Calculated properties

## Cd2GeTe4 in No. 82
HSE results
density ρ: 5.676 g/cm3
mean nearest-neighbor separation: 2.676 Å
lattice parameter a: 6.186 Å
length of lattice vector c: 12.35 Å
mean distance between the tellurium site and the 3 closest atoms: 2.773 Å